Calculated properties

With PET-OMat, quasi-harmonic to first order (on a structure that the potential relaxed and DFT didn't), we obtain for YCoC (No. 131) a MLIP-predicted CLTE at T = 300 K, averaged over the three axes of 8.1 ppm/°C, a thermodynamic Grüneisen parameter at 300 K computed with a machine-learned interatomic potential of 1.51, a linear thermal expansion coefficient along the a axis at 300 K from a machine-learning potential of 1.6 ppm/°C, a MLIP-predicted axial thermal expansion coefficient αb at 300 K of 1.6 ppm/°C and a thermal expansion coefficient along the c axis at 300 K from a machine-learned potential of 21.0 ppm/°C.

With linear response in r2SCAN, we obtain for SrAlSi (No. 187) an electron-phonon interaction constant λ of 0.75.

Calculations on CaPa2N4 (No. 227) with HSE yield a computed E_gap of 3.52 eV.

With r²SCAN, we obtain for CoBeB3 (No. 31) a theoretical density of 4.40 g cm⁻³, a formation energy ΔEcp relative to the most competing phases of 171 meV atom⁻¹, an atomisation energy per atom of 5.41 eV/atom and a density of states at the Fermi level of 0.36 per eV per atom.